Computed values

- amorphous mixed oxide of indium, gallium and zinc in the atomic proportions 4:2:3, Zn atom (bonded to 3 O; to 4 O without the defect; 2.01 Å from the defect) at an O vacancy (charge 0; the missing O was bonded to 2 In and 1 Zn; nearest metals In at 1.8 Å, Zn at 2.0 Å, In at 2.1 Å, In at 3.5 Å and Ga at 3.5 Å): LAK on r2SCAN geometries (remark: such values missed their lab check; a learned potential made the glass) quadrupole coupling C_Q of ⁶⁷Zn 48.0 MHz
- amorphous Ga-Zn-O with Ga:Zn = 1:5, Zn atom (with a share of the trapped electrons; neighbours O at 1.95 and 2.13 Å; H at 1.64 Å; nearest metal Zn at 2.40 Å; 1.6 Å from the defect) at an O vacancy holding one H (charge -1; as H on metal; the missing O was bonded to 1 Ga and 3 Zn; nearest metals Zn at 1.6 Å, Zn at 2.2 Å, Zn at 2.2 Å, Ga at 2.3 Å and Zn at 3.3 Å): HSE06 on r2SCAN geometries (remark: such values missed their lab check; a learned potential made the glass; it may ionize in a larger cell; metals trap two of the electrons, and in HSE06 such forms are almost never as stable as charge +1) quadrupole coupling C_Q of ⁶⁷Zn 25.4 MHz, field-gradient asymmetry η 0.53
- amorphous Ga-Zn-O with Ga:Zn = 1:1, Zn atom (bonded to 4 O; 3.28 Å from the defect) at an O vacancy holding one H (charge +1; as H on metal; the missing O was bonded to 2 Ga and 1 Zn; nearest metals Ga at 1.6 Å, Ga at 2.0 Å, Zn at 2.5 Å, Zn at 3.1 Å and Zn at 3.3 Å): HSE06 on r2SCAN geometries (remark: such values missed their lab check; a learned potential made the glass) quadrupole coupling C_Q of ⁶⁷Zn -18.8 MHz
- amorphous Ga-Zn-O with Ga:Zn = 1:2, Zn atom (neighbours O at 1.97, 2.02, 2.13 and 2.24 Å; H at 1.64 Å; nearest metal Zn at 2.57 Å; 1.64 Å from the defect) at interstitial H (charge -1; as H on metal; nearest metals Zn at 1.6 Å, Zn at 1.7 Å, Zn at 2.3 Å, Zn at 2.5 Å and Ga at 2.9 Å): r2SCAN (remark: such values missed their lab check; a learned potential made the glass; usually not the lowest form at this charge) quadrupole coupling C_Q of ⁶⁷Zn -14.1 MHz, field-gradient asymmetry η 0.43
- amorphous mixed oxide of indium, gallium and zinc in the atomic proportions 1:3:6, Zn atom (bonded to 4 O; 3.64 Å from the defect) at interstitial H (charge -1; as a hydroxyl; nearest metals Ga at 2.5 Å, Zn at 2.5 Å, In at 3.0 Å, In at 3.0 Å and Ga at 3.0 Å): LAK on r2SCAN geometries (remark: such values missed their lab check; a learned potential made the glass; it may ionize in a larger cell; metals trap two of the electrons, and in HSE06 such forms are almost never as stable as charge +1; the sign means little, as η is near 1) quadrupole coupling C_Q of ⁶⁷Zn -12.6 MHz
- amorphous In-Zn-O with In:Zn = 2:1, Zn atom (bonded to 4 O at 1.89 to 2.04 Å), sample 5, generated by quenching, no defect introduced: LAK on r2SCAN geometries (remark: such values missed their lab check; a learned potential made the glass) quadrupole coupling C_Q of ⁶⁷Zn 44.6 MHz
- amorphous mixed oxide of indium, gallium and zinc in the atomic proportions 3:1:1, Zn atom (bonded to 3 O; to 4 O without the defect; 3.44 Å from the defect) at an O vacancy holding two H (charge +2; as one H on metal and a hydroxyl; the missing O was bonded to 2 In and 1 Ga; nearest metals Ga at 1.7 Å, In at 2.3 Å, In at 2.9 Å, In at 3.3 Å and Zn at 3.4 Å): HSE06 on r2SCAN geometries (remark: such values missed their lab check; a learned potential made the glass; includes a lasting rearrangement of the glass) quadrupole coupling C_Q of ⁶⁷Zn 46.8 MHz
- amorphous mixed oxide of indium, gallium and zinc in the atomic proportions 2:1:3, Zn atom (bonded to 4 O; 2.58 Å from the defect) at interstitial H (charge -1; as a hydroxyl; nearest metals Zn at 2.5 Å, Zn at 2.6 Å, Zn at 2.6 Å, Ga at 2.7 Å and In at 2.7 Å): HSE06 on r2SCAN geometries (remark: such values missed their lab check; a learned potential made the glass; it may ionize in a larger cell; metals trap two of the electrons, and in HSE06 such forms are almost never as stable as charge +1) quadrupole coupling C_Q of ⁶⁷Zn 26.8 MHz
- amorphous In-Zn-O with In:Zn = 1:5, Zn atom (bonded to 4 O and 1 H; to 4 O without the defect; 1.87 Å from the defect) at interstitial H (charge -1; as H on metal; nearest metals Zn at 1.6 Å, Zn at 1.9 Å, Zn at 2.1 Å, Zn at 3.0 Å and Zn at 3.1 Å): r2SCAN (remark: such values missed their lab check; a learned potential made the glass; usually not the lowest form at this charge; the sign means little, as η is near 1) quadrupole coupling C_Q of ⁶⁷Zn 15.7 MHz, field-gradient asymmetry η 0.98
- amorphous mixed oxide of indium, gallium and zinc in the atomic proportions 1:1:2, Zn atom (bonded to 4 O; 3.33 Å from the defect) at an O vacancy (charge +2; the missing O was bonded to 1 In, 1 Ga and 1 Zn; nearest metals In at 2.2 Å, Ga at 2.3 Å, Zn at 2.4 Å, Zn at 3.2 Å and Zn at 3.3 Å): HSE06 on r2SCAN geometries (remark: such values missed their lab check; a learned potential made the glass) quadrupole coupling C_Q of ⁶⁷Zn -13.3 MHz
- amorphous mixed oxide of indium, gallium and zinc in the atomic proportions 5:1:6, Zn atom (bonded to 4 O; 3.94 Å from the defect) at an O vacancy (charge +2; the missing O was bonded to 1 In and 3 Zn; nearest metals Zn at 2.2 Å, In at 2.3 Å, Zn at 2.3 Å, Zn at 2.9 Å and Zn at 3.7 Å): LAK on r2SCAN geometries (remark: such values missed their lab check; a learned potential made the glass; includes a lasting rearrangement of the glass) quadrupole coupling C_Q of ⁶⁷Zn -19.8 MHz
- amorphous In-Zn oxide (In:Zn = 1:3), Zn atom (bonded to 4 O at 1.95 to 2.00 Å) (the higher in coupling of 2 such), defect-free, quenched sample 7: LAK on r2SCAN geometries (remark: such values missed their lab check; a learned potential made the glass) quadrupole coupling C_Q of ⁶⁷Zn 17.4 MHz
- amorphous In-Zn-O with In:Zn = 1:2, Zn atom (bonded to 4 O at 1.93 to 2.09 Å), sample 3, generated by quenching, no defect introduced: LAK on r2SCAN geometries (remark: such values missed their lab check; a learned potential made the glass) quadrupole coupling C_Q of ⁶⁷Zn -12.9 MHz
- amorphous mixed oxide of indium, gallium and zinc in the atomic proportions 3:2:1, Zn atom (bonded to 4 O; 3.98 Å from the defect) at an O vacancy holding two H (charge 0; as two H on metals; the missing O was bonded to 1 In and 2 Ga; nearest metals Ga at 2.1 Å, In at 2.1 Å, Ga at 2.4 Å, Ga at 3.2 Å and In at 3.7 Å): LAK on r2SCAN geometries (remark: such values missed their lab check; a learned potential made the glass) quadrupole coupling C_Q of ⁶⁷Zn 27.3 MHz
- amorphous mixed oxide of indium, gallium and zinc in the atomic proportions 1:4:1, Zn atom (bonded to 5 O at 1.97 to 2.19 Å), sample 4, generated by quenching, no defect introduced: r2SCAN with semicore states (remark: such values missed their lab check; a learned potential made the glass) quadrupole coupling C_Q of ⁶⁷Zn 21.6 MHz
- amorphous mixed oxide of indium, gallium and zinc in the atomic proportions 1:2:1, Zn atom (bonded to 5 O; 3.64 Å from the defect) at an O vacancy with one H 3.9 Å away (charge -1; as H on metal; the missing O was bonded to 1 In and 2 Ga; the metals nearest to the vacant site are In at 1.4 Å, Ga at 1.7 Å, Zn at 2.2 Å, Ga at 2.8 Å and Zn at 3.6 Å): LAK on r2SCAN geometries (remark: such values missed their lab check; a learned potential made the glass; metals trap two of the electrons, and in HSE06 such forms are almost never as stable as charge +1) quadrupole coupling C_Q of ⁶⁷Zn -23.7 MHz
- amorphous mixed oxide of indium, gallium and zinc in the atomic proportions 5:1:3, Zn atom (bonded to 4 O; 3.04 Å from the defect) at interstitial H (charge +1; as a hydroxyl; nearest metals Zn at 2.3 Å, Zn at 2.4 Å, Zn at 2.6 Å, In at 2.8 Å and Zn at 3.0 Å): r2SCAN (remark: such values missed their lab check; a learned potential made the glass; the sign means little, as η is near 1) quadrupole coupling C_Q of ⁶⁷Zn -13.5 MHz, field-gradient asymmetry η 0.91
- amorphous InGaZnO4 of low density (5.53 g/cm³), Zn atom (bonded to 4 O; to 5 O without the defect; 3.27 Å from the defect) at an O vacancy with one H 2.6 Å away (charge -1; as H on metal; the missing O was bonded to 2 In and 1 Zn; the metals nearest to the vacant site are In at 1.5 Å, In at 1.9 Å, Zn at 3.3 Å, Zn at 3.4 Å and Zn at 3.5 Å): r2SCAN (remark: such values missed their lab check; a learned potential made the glass; the structure isn't a minimum in HSE06; metals trap two of the electrons, and in HSE06 such forms are almost never as stable as charge +1; the sign means little, as η is near 1) quadrupole coupling C_Q of ⁶⁷Zn -30.1 MHz, field-gradient asymmetry η 0.96
- amorphous In-Zn-O with In:Zn = 1:1, Zn atom (neighbours O at 1.89, 2.00, 2.00 and 2.03 Å; nearest metal In at 3.01 Å; 2.49 Å from the defect) at interstitial H (charge +1; as a hydroxyl; nearest metals Zn at 2.5 Å, Zn at 2.5 Å, In at 2.7 Å, In at 3.0 Å and In at 3.0 Å): r2SCAN (remark: such values missed their lab check; a learned potential made the glass) quadrupole coupling C_Q of ⁶⁷Zn -21.4 MHz, field-gradient asymmetry η 0.33
- amorphous In-Ga-Zn oxide (In:Ga:Zn = 1:3:2), Zn atom (bonded to 5 O at 1.96 to 2.24 Å), defect-free, quenched sample 6: r2SCAN with semicore states (remark: such values missed their lab check; a learned potential made the glass) quadrupole coupling C_Q of ⁶⁷Zn -19.3 MHz
- amorphous In-Zn-O with In:Zn = 5:1, Zn atom (bonded to 4 O at 1.97 to 2.04 Å), sample 3, generated by quenching, no defect introduced: r2SCAN with semicore states (remark: such values missed their lab check; a learned potential made the glass) quadrupole coupling C_Q of ⁶⁷Zn 17.1 MHz
- amorphous Ga-Zn oxide (Ga:Zn = 5:1), Zn atom (bonded to 5 O; to 6 O without the defect; 3.84 Å from the defect) at interstitial H (charge +1; as a hydroxyl; nearest metals Ga at 2.3 Å, Ga at 2.8 Å, Ga at 2.9 Å, Zn at 2.9 Å and Ga at 3.1 Å): r2SCAN (remark: such values missed their lab check; a learned potential made the glass) quadrupole coupling C_Q of ⁶⁷Zn 11.4 MHz, field-gradient asymmetry η 0.47